DFT results

crystal & symmetry & case & method & remark & p-projected spin magnetization within the atom's PAW sphere [electrons] \\
\hline
alpha-quartz germanium dioxide & P3_121 & Y_Ge–F_O pair, charge -1, spin 1/2, about C1 symmetry, nucleus: O with 2 Ge at 1.74 to 1.79 Å, 1.79 Å from the atom with the most spin & HSE06 & this charge is never the stable one & 0.118 \\